{"compound": "Ta3Nb2N5", "space_group": "P-6m2", "system": "neutral native nitrogen interstitial (N_{i}), 40-atom supercell", "method": "r2SCAN+SOC", "density of states within about 0.4 eV of the Fermi level [states/eV per atom]": 0.106}
{"compound": "Ba3SrIr4", "space_group": "Pm", "method": "DFT-r2SCAN", "density of states within about 0.4 eV of the Fermi level [states/eV per atom]": 0.510, "energy of mixing from BaIr and SrIr in the Pnma structure [meV/atom]": 3.972}
{"compound": "ScRhNiZn", "space_group": "F-43m", "system": "neutral rhodium-on-scandium antisite defect (Rh_{Sc}), 32-atom supercell", "method": "DFT-HSE06", "density of states within about 0.4 eV of the Fermi level [states/eV per atom]": 0.313}
{"compound": "TiNbW2Al12", "space_group": "Pmmm", "system": "neutral tungsten-on-aluminum antisite defect (W_{Al}) (site 1 of 6), 32-atom supercell", "method": "DFT-HSE06", "density of states within about 0.4 eV of the Fermi level [states/eV per atom]": 0.242}
{"compound": "T′-lanthanum cuprate", "space_group": "I4/mmm", "system": "titanium incorporated on the lanthanum sublattice (Ti_{La}), 1 out of 10", "method": "DFT-r2SCAN", "density of states within about 0.4 eV of the Fermi level [states/eV per atom]": 0.094}
{"compound": "MoCo8", "space_group": "I4/mmm", "method": "DFT-PBEsol", "density of states within about 0.4 eV of the Fermi level [states/eV per atom]": 1.286, "spin polarisation near the Fermi level [%]": -42.19, "largest spin moment on one atom [μB]": 1.304}
{"compound": "A15 Ti3Ir", "system": "rhenium incorporated on the iridium sublattice (Re_{Ir}), 1 out of 8", "method": "optB88-vdW", "density of states within about 0.4 eV of the Fermi level [states/eV per atom]": 1.405}
{"compound": "FeAl6", "space_group": "Cmcm", "system": "zinc incorporated on the aluminum sublattice (Zn_{Al}) (site 2 of 3), 1 out of 24", "method": "optB88-vdW", "density of states within about 0.4 eV of the Fermi level [states/eV per atom]": 0.324}